Simulation summary

Q: What does r2SCAN+U give for Rh2O3(II)-type ferric oxide (space group Pbcn, #60)?
A: The shear modulus of elasticity is 96 GPa and the Young's modulus is 250 GPa.
In the lab, Fe2O3 (R-3c) shows a shear modulus of 91 GPa. In the lab, Fe2O3 (hematite, R-3c) shows a Young's modulus of 200 GPa (approximate).

Task: estimate the r2SCAN result for Ga₇DyLa₂₄O₄₈ (space group Cm, #8).
Answer: shear modulus of elasticity 45 GPa and Young's modulus 121 GPa

Task: estimate the r2SCAN result for Sm3GaC (space group Pnma).
Answer: shear modulus of elasticity 44 GPa and Young's modulus 110 GPa

Task: estimate the r2SCAN result for Cu₂BiO₄ (space group I4₁/a, #88).
Answer: shear modulus of elasticity 48 GPa and Young's modulus 132 GPa

Task: estimate the r2SCAN result for scheelite-type terbium vanadate.
Answer: shear modulus of elasticity 65 GPa and Young's modulus 173 GPa

Task: estimate the r2SCAN result for Nd3GaO6 (space group Cmc21).
Answer: shear modulus of elasticity 56 GPa and Young's modulus 148 GPa

Q: What does r2SCAN give for Al₃Co₂Lu₃ (space group Cmcm, #63)?
A: The shear modulus of elasticity is 42 GPa and the Young's modulus is 108 GPa.

Q: What does r2SCAN give for In₃Au₂La (space group C2/m, #12)?
A: The shear modulus of elasticity is 24 GPa and the Young's modulus is 66 GPa.

Q: What does r2SCAN give for Ti₃La₂O₉ (space group Pmmm, #47)?
A: The shear modulus of elasticity is 95 GPa and the Young's modulus is 245 GPa.

Task: estimate the r2SCAN result for Ca2Pt2Al (space group C2/c).
Answer: shear modulus of elasticity 38 GPa and Young's modulus 100 GPa

Q: What does r2SCAN give for CuAg₂SbTe₄ (space group I-42m, #121)?
A: The shear modulus of elasticity is 13 GPa and the Young's modulus is 34 GPa.

Q: What does r2SCAN give for MnP-type nickel monosilicide?
A: The shear modulus of elasticity is 93 GPa and the Young's modulus is 239 GPa.
When NiSi (Pnma) is measured, the Young's modulus is 132 GPa (average for polycrystalline thin film).

Q: What does r2SCAN+rVV10 give for Cu₂Pd₃Ba (space group P6/mmm, #191)?
A: The shear modulus of elasticity is 48 GPa and the Young's modulus is 127 GPa.

Task: estimate the r2SCAN result for Hf3Pd3Al2 (space group P63/mcm).
Answer: shear modulus of elasticity 64 GPa and Young's modulus 169 GPa

Task: estimate the r2SCAN+rVV10 result for GaPd₂Ba (space group Pmmn, #59).
Answer: shear modulus of elasticity 20 GPa and Young's modulus 54 GPa

Task: estimate the r2SCAN result for Pd2BiTe (space group P-6m2).
Answer: shear modulus of elasticity 26 GPa and Young's modulus 73 GPa

Q: What does r2SCAN give for Ca7CdZr12O32 (space group Cm)?
A: The shear modulus of elasticity is 48 GPa and the Young's modulus is 128 GPa.

Task: estimate the r2SCAN result for Rh₂Ti₃ (space group P4/mmm, #123).
Answer: shear modulus of elasticity 37 GPa and Young's modulus 105 GPa

Task: estimate the r2SCAN+rVV10 result for aluminum monoselenide (AlSe) (space group R3m, #160).
Answer: shear modulus of elasticity 19 GPa and Young's modulus 47 GPa

Q: What does r2SCAN give for Tb3ThN4 (space group Cmmm)?
A: The shear modulus of elasticity is 114 GPa and the Young's modulus is 280 GPa.

Task: estimate the r2SCAN result for In₇Ag₅Na (space group Imm2, #44).
Answer: shear modulus of elasticity 20 GPa and Young's modulus 54 GPa

Q: What does r2SCAN give for Sr32V7MoN32 (space group P1)?
A: The shear modulus of elasticity is 34 GPa and the Young's modulus is 88 GPa.

Task: estimate the r2SCAN result for AgMg4Ti5O16 (space group P1).
Answer: shear modulus of elasticity 60 GPa and Young's modulus 157 GPa

Q: What does r2SCAN give for Tl₂Sm₅ (space group C2/c, #15)?
A: The shear modulus of elasticity is 17 GPa and the Young's modulus is 45 GPa.